Calculated properties

## Sc$_{2}$InGaN$_{4}$ in C2, #5
DFT-LDA results
total energy with respect to the Pmm2-ordered phase: 5.492 meV/atom